Calculated properties

Crystal; Symmetry; Functional; Number of electrons per f.u. not assigned to any atom
Sc5HfC4; C2/m; r²SCAN; 0.47
Sc8Zr2In; C2/m; r²SCAN; 0.17